Computed values

We ran optB88-vdW//rev-vdW-DF2 on the reaction RuCl4* + Si* → RuCl3* + SiCl* on Ru/Si-terminated CsCl-type RuSi(110) precovered with 14.4 Si per nm² (0.97 nm² of surface per periodic cell) (remark: the same calculation in rev-vdW-DF2 missed its lab check on clean surfaces' barriers; the surface itself rearranges; only an estimate, as no saddle converged; it binds differently on the clean surface) and found that its energy of the transition state less that on the clean surface, both relative to the gas is 2.53 eV.
We ran RPBE//rev-vdW-DF2 on the reaction MoO2(acac)2* → MoO2(CH3C(O)CHC(CH2)O)(acac)* + H* on Mo(321) precovered with 7.8 H per nm² (1.67 nm² cell, acac: acetylacetonate) (remark: the barrier may be far too high, as the path may not begin at the reactant's lowest pose; the clean surface was searched harder than the layer; further bonds break past the saddle) and found that its energy of the transition state less that on the clean surface, both relative to the gas is 1.65 eV.
When the reaction Ru(acac)2(CO)2* + O* → Ru(CH3C(O)CHC(CH2)O)(acac)(CO)2* + OH* on Ru(0001) precovered with 7.5 O per nm² (1.59 nm² cell, acac: acetylacetonate) is calculated with rev-vdW-DF2 (remark: this method missed its lab check on clean surfaces' barriers; the clean surface's cell may differ in width), the energy of the transition state less that on the clean surface, both relative to the gas is 1.51 eV.
We ran r2SCAN+rVV10//rev-vdW-DF2 on the reaction SiH2I2* → SiHI2* + H* on Si-terminated MnP-type RhSi(011) (axes b < a < c) precovered with 10.1 F per nm² (1.58 nm² cell) (remark: the same calculation in rev-vdW-DF2 missed its lab check on clean surfaces' barriers; the layer has a lower arrangement that the search missed; the barrier may be too high, as the path starts above the reactants' lowest state; the surface itself rearranges; counts from the reactant's rearranged layer; the top may be too high, as its layer is in a higher form than the reactant's; may include a further rebuilding of the surface; the clean surface's value is doubtful) and found that its energy of the transition state less that on the clean surface, both relative to the gas is 1.73 eV.
When the reaction Rh(acac)(cod)* → Rh(cod)* + acac* on Rh(111) precovered with 15.9 Zn per nm² (1.57 nm² cell, acac: acetylacetonate, cod: 1,5-cyclooctadiene) is calculated with RPBE//rev-vdW-DF2 (remark: it binds differently on the clean surface; the clean surface's value is doubtful), the energy of the transition state less that on the clean surface, both relative to the gas is 1.03 eV.
When the AlH(CH3)2* → Al(CH3)2* + H* reaction on dmap-precovered (2.4 dmap/nm²) NiAl(110) with Al/Ni termination (1.64 nm² cell, dmap: 1-dimethylamino-2-propoxide) is calculated with r2SCAN+rVV10//rev-vdW-DF2 (remark: the same calculation in rev-vdW-DF2 missed its lab check on clean surfaces' barriers; the layer has a lower arrangement that the search missed; only an estimate, as no saddle converged; it binds differently on the clean surface; the clean surface's cell may differ in width; the top lies below the separated reactants or products), the energy of the transition state less that on the clean surface, both relative to the gas is -0.08 eV.
When the reaction Ir(cod)(Cp)* → Ir(cyclo[CCHCHCHCH])(cod)* + H* on Ir(211) precovered with 7.7 CO per nm² (1.82 nm² cell, cod: 1,5-cyclooctadiene) is calculated with RPBE//rev-vdW-DF2 (remark: the saddle has no imaginary mode on a rigid slab; the barrier may be too low, as DFT didn't follow the whole path; the clean surface was searched harder than the layer; it binds differently on the clean surface; the clean surface's value is doubtful), the energy of the transition state less that on the clean surface, both relative to the gas is 1.81 eV.
When the reaction SiCl4* → SiCl3* + Cl* on Ni-terminated δ-Ni2Si(100) (axes b < a < c) precovered with 7.6 O per nm² (1.05 nm² cell) is calculated with r2SCAN+rVV10//rev-vdW-DF2 (remark: the same calculation in rev-vdW-DF2 missed its lab check on clean surfaces' barriers; the layer has a lower arrangement that the search missed; the surface itself rearranges; counts from the reactant's rearranged layer; may include a further rebuilding of the surface; the clean surface's value is doubtful; it binds differently on the clean surface), the energy of the transition state less that on the clean surface, both relative to the gas is 0.47 eV.
We ran rev-vdW-DF2 on MoBr4(ads) → MoBr3(ads) + Br(ads) on Si-terminated Mo3Si(110) at an Br precoverage of 7.4 nm⁻² (1.35 nm² of surface per periodic cell) (remark: this method missed its lab check on clean surfaces' barriers; it binds differently on the clean surface) and found that its energy of the transition state less that on the clean surface, both relative to the gas is 4.92 eV.
We ran rev-vdW-DF2 on the splitting of surface-bound AlH(CH3)2 into surface-bound Al(CH3)2 and H on the Al/Sc-terminated (111) face of Al3Sc already carrying 5.2 adsorbed iodine atoms per square nanometer (1.16 nm² of surface per periodic cell) (remark: this method missed its lab check on clean surfaces' barriers; it binds differently on the clean surface) and found that its energy of the transition state less that on the clean surface, both relative to the gas is 0.54 eV.
When the reaction Ir(CH2CHCH)* → Ir* + CH2CHCH* on Si-terminated IrSi(011) (axes b < a < c) precovered with 15.3 Si per nm² (1.57 nm² cell) is calculated with rev-vdW-DF2 (remark: this method missed its lab check on clean surfaces' barriers; the surface itself rearranges; the layer is metastable; the barrier may be too low, as DFT didn't follow the whole path), the energy of the transition state less that on the clean surface, both relative to the gas is -2.05 eV.
We ran rev-vdW-DF2 on the reaction Si2H6* → 2 SiH3* on Co/Si-terminated CoSi(100) precovered with 1.9 (EtCp) per nm² (1.56 nm² cell) (remark: this method missed its lab check on clean surfaces' barriers; the barrier may be too high, as the path starts above the reactants' lowest state; a lower path, on which other bonds change too, may exist; the clean surface's value is doubtful; the clean surface's cell may differ in width) and found that its energy of the transition state less that on the clean surface, both relative to the gas is 0.64 eV.
We ran r2SCAN+rVV10//rev-vdW-DF2 on the reaction Ti(N(CH3)2)2Cl2* → Ti(CH3NCH2)(N(CH3)2)Cl2* + H* on Si-terminated C54-TiSi2(111) precovered with 5.1 I per nm² (1.36 nm² cell) (remark: the same calculation in rev-vdW-DF2 missed its lab check on clean surfaces' barriers; it binds differently on the clean surface) and found that its energy of the transition state less that on the clean surface, both relative to the gas is 1.19 eV.
We ran optB88-vdW//rev-vdW-DF2 on the reaction H2* + Cl* → HCl* + H* on Si-terminated TaSi2(10-12) precovered with 9.2 Cl per nm² (1.53 nm² of surface per periodic cell) (remark: the same calculation in rev-vdW-DF2 missed its lab check on clean surfaces' barriers; the layer has a lower arrangement that the search missed; the surface itself rearranges; may include a further rebuilding of the surface; the layer is metastable) and found that its energy of the transition state less that on the clean surface, both relative to the gas is 1.31 eV.
When SiH3CH3* → CH3* + SiH3* on Si-terminated NiSi2(111) with 1.7 PF3 nm⁻² preadsorbed (1.15 nm² of surface per periodic cell) is calculated with rev-vdW-DF2 (remark: this method missed its lab check on clean surfaces' barriers; it binds differently on the clean surface), the energy of the transition state less that on the clean surface, both relative to the gas is -0.08 eV.
We ran RPBE//rev-vdW-DF2 on the decomposition of adsorbed AlCl3 to adsorbed AlCl2 and adsorbed Cl on aluminum-terminated RuAl(100) with 14.9 preadsorbed aluminum atoms per square nanometer (1.07 nm² of surface per periodic cell) (remark: the layer is metastable; the clean surface's value is doubtful) and found that its energy of the transition state less that on the clean surface, both relative to the gas is 0.65 eV.
When Cl transfer to the surface (WCl6* → WCl5* + Cl*) on the Si-terminated (112) slab of tetragonal WSi2 with a preadsorbed W layer of 18.5 atoms nm⁻² (1.24 nm² of surface per periodic cell) is calculated with optB88-vdW//rev-vdW-DF2 (remark: the same calculation in rev-vdW-DF2 missed its lab check on clean surfaces' barriers; the layer is metastable; only an estimate, as no saddle converged; the clean surface's value is doubtful; it binds differently on the clean surface), the energy of the transition state less that on the clean surface, both relative to the gas is -3.21 eV.
When the splitting of surface-bound SiHCl3 into adsorbed SiHCl2 and one chlorine adatom on the silicon-terminated (10-12) face of NbSi2 precovered with 16.3 fluorine atoms per square nanometer (1.53 nm² of surface per periodic cell) is calculated with RPBE//rev-vdW-DF2 (remark: the layer has a lower arrangement that the search missed; the barrier may be too high, as the path starts above the reactants' lowest state; the surface itself rearranges; the layer rearranges into a higher form than its reference, and a lower one may exist; may include a further rebuilding of the surface; the clean surface's value is doubtful), the energy of the transition state less that on the clean surface, both relative to the gas is 5.27 eV.
We ran r2SCAN+rVV10//rev-vdW-DF2 on the reaction Ni(CH2CHCH2)(Cp)* → Ni(cyclo[CCHCHCHCH])(CH2CHCH2)* + H* on Ni/Si-terminated NiSi(111) precovered with 4.3 I per nm² (1.16 nm² cell) (remark: the same calculation in rev-vdW-DF2 missed its lab check on clean surfaces' barriers; the barrier may be too high, as the path starts above the reactants' lowest state; the layer rearranges into a higher form than its reference, and a lower one may exist; it binds differently on the clean surface) and found that its energy of the transition state less that on the clean surface, both relative to the gas is 0.93 eV.
We ran RPBE//rev-vdW-DF2 on CoCl2(ads) → CoCl(ads) + Cl(ads) on Si-terminated CoSi2(111) at an Cl precoverage of 9.0 nm⁻² (1.12 nm² of surface per periodic cell) (remark: the saddle has no imaginary mode on a rigid slab; the surface itself rearranges; the layer rearranges into a higher form than its reference, and a lower one may exist; may include a further rebuilding of the surface; the saddle is mainly another motion than the bond's breaking) and found that its energy of the transition state less that on the clean surface, both relative to the gas is 3.88 eV.
When SiH2I2* → SiHI2* + H* over Si-terminated tetragonal MoSi2(112) in the presence of 1.8 C6H6 per nm² (1.65 nm² of surface per periodic cell) is calculated with optB88-vdW//rev-vdW-DF2 (remark: the same calculation in rev-vdW-DF2 missed its lab check on clean surfaces' barriers; the clean surface was searched harder than the layer; the clean surface's cell may differ in width), the energy of the transition state less that on the clean surface, both relative to the gas is -0.04 eV.
We ran rev-vdW-DF2 on Al(CH3)Cl2* dissociation to Al(CH3)Cl* and Cl* on the Al/Co-terminated CoAl(110) surface at a preadsorbed Al coverage of 13.2 nm⁻² (0.91 nm² of surface per periodic cell) (remark: this method missed its lab check on clean surfaces' barriers; the saddle has no imaginary mode on a rigid slab; the clean surface was searched harder than the layer; a reactant or product has no intact minimum; the clean surface's value is doubtful; further bonds break past the saddle) and found that its energy of the transition state less that on the clean surface, both relative to the gas is -0.05 eV.
When Pt(CH3)2(CO)2* ⟶ Pt(CH2)(CH3)(CO)2* + H* on a 17.7 nm⁻² Pt-precovered, Si-terminated PtSi(011) surface (b < a < c) (1.58 nm² of surface per periodic cell) is calculated with rev-vdW-DF2 (remark: this method missed its lab check on clean surfaces' barriers; the surface itself rearranges; only an estimate, as no saddle converged; the clean surface's value is doubtful; it binds differently on the clean surface), the energy of the transition state less that on the clean surface, both relative to the gas is -1.29 eV.
When the reaction Cu(dmap)2* → Cu(dmap)* + dmap* on Al-terminated θ-CuAl2(001) precovered with 5.5 CH3 per nm² (1.83 nm² cell, dmap: 1-dimethylamino-2-propoxide) is calculated with rev-vdW-DF2 (remark: this method missed its lab check on clean surfaces' barriers; the surface itself rearranges; the layer rearranges into a higher form than its reference, and a lower one may exist; the clean surface's value is doubtful), the energy of the transition state less that on the clean surface, both relative to the gas is 1.21 eV.